In3Te4 (R-3m), Sc substituting for In (site 1 of 2), 16.7% Sc by DFT (LDA) => density of states within about 0.4 eV of the Fermi level 0.344 states/eV per atom